Calculated properties

monoclinic Li3V2O4F2 (space group P2_1/m, monoclinic)
functional: r2SCAN+U
electron effective mass mn* (density of states): 9.9 m₀
effective DOS Nc (T = 300 K): 7.8e+20 cm⁻³
separation between the lowest conduction band and the next one of the same spin: 0.00 eV
exchange splitting between the conduction band minima of the two spin channels: 0.70 eV
mh*: 2.3 m₀
hole DOS effective mass: 2.7 m₀

trigonal Cs3Bi(AsO4)2 (space group P-3m1, trigonal)
functional: r2SCAN
electron effective mass mn* (density of states): 0.63 m₀
effective DOS Nc (T = 300 K): 1.3e+19 cm⁻³
energy separation to the next conduction band: 1.62 eV
mh*: 1.8 m₀
hole DOS effective mass: 2.6 m₀
valence-band effective DOS at room temperature: 1.1e+20 cm⁻³

ZnFeI4 (space group I-4)
functional: r2SCAN+U+rVV10
electron effective mass mn* (density of states): 11 m₀
effective DOS Nc (T = 300 K): 9.6e+20 cm⁻³
separation between the lowest conduction band and the next one of the same spin: 0.11 eV
mh*: 2.1 m₀
hole DOS effective mass: 3.3 m₀
valence-band effective DOS at room temperature: 1.5e+20 cm⁻³

monoclinic Mo2O2(PO4)(P2O7) (space group C2/c, monoclinic)
functional: r2SCAN+U
electron effective mass mn* (density of states): 7.4 m₀
effective DOS Nc (T = 300 K): 5.1e+20 cm⁻³
separation between the lowest conduction band and the next one of the same spin: 0.00 eV
exchange splitting between the conduction band minima of the two spin channels: 1.88 eV
mh*: 2.5 m₀
hole DOS effective mass: 3.8 m₀

orthorhombic Cs8As2Se (space group Immm, orthorhombic)
functional: r2SCAN+rVV10
electron effective mass mn* (density of states): 0.34 m₀
effective DOS Nc (T = 300 K): 4.9e+18 cm⁻³
energy separation to the next conduction band: 0.73 eV
mh*: 1.6 m₀
hole DOS effective mass: 2.6 m₀
valence-band effective DOS at room temperature: 1.1e+20 cm⁻³

orthorhombic Ba2SiO4 (space group Pnma, orthorhombic)
functional: r2SCAN
electron effective mass mn* (density of states): 0.71 m₀
effective DOS Nc (T = 300 K): 1.5e+19 cm⁻³
energy separation to the next conduction band: 0.26 eV
mh*: 2.2 m₀
hole DOS effective mass: 2.4 m₀
valence-band effective DOS at room temperature: 9.6e+19 cm⁻³

NaCdIn2(PO4)3 (space group C2/c)
functional: r2SCAN
electron effective mass mn* (density of states): 0.45 m₀
effective DOS Nc (T = 300 K): 7.5e+18 cm⁻³
energy separation to the next conduction band: 1.62 eV
mh*: 8.3 m₀
hole DOS effective mass: 9.3 m₀
valence-band effective DOS at room temperature: 7.1e+20 cm⁻³

C14H14Br4O5 (space group P-1)
functional: r2SCAN+rVV10
electron effective mass mn* (density of states): 9.9 m₀
effective DOS Nc (T = 300 K): 7.8e+20 cm⁻³
energy separation to the next conduction band: 0.00 eV
mh*: 10 m₀
hole DOS effective mass: 7.8 m₀
valence-band effective DOS at room temperature: 5.5e+20 cm⁻³

cubic Fr2RbCuF6 (space group Fm-3m, cubic)
functional: r2SCAN
electron effective mass mn* (density of states): 39 m₀
effective DOS Nc (T = 300 K): 6e+21 cm⁻³
separation between the lowest conduction band and the next one of the same spin: 0.00 eV
hole DOS effective mass: 41 m₀
valence-band effective DOS at room temperature: 6.6e+21 cm⁻³
separation of the two highest valence bands in the VBM spin channel: 0.00 eV

Cs2CmF6 (space group P-3m1)
functional: r2SCAN
electron effective mass mn* (density of states): 20 m₀
effective DOS Nc (T = 300 K): 2.2e+21 cm⁻³
exchange splitting between the conduction band minima of the two spin channels: 2.63 eV
mh*: 34 m₀
hole DOS effective mass: 25 m₀
valence-band effective DOS at room temperature: 3.1e+21 cm⁻³

Sm3InS6 (space group Pnnm)
functional: r2SCAN
electron effective mass mn* (density of states): 0.65 m₀
effective DOS Nc (T = 300 K): 1.3e+19 cm⁻³
energy separation to the next conduction band: 0.00 eV
mh*: 1.6 m₀
hole DOS effective mass: 3.1 m₀
valence-band effective DOS at room temperature: 1.4e+20 cm⁻³

monoclinic AcBiAs2 (space group Pm, monoclinic)
functional: r2SCAN+rVV10
electron effective mass mn* (density of states): 0.55 m₀
effective DOS Nc (T = 300 K): 1e+19 cm⁻³
energy separation to the next conduction band: 0.75 eV
mh*: 0.26 m₀
hole DOS effective mass: 0.59 m₀
valence-band effective DOS at room temperature: 1.1e+19 cm⁻³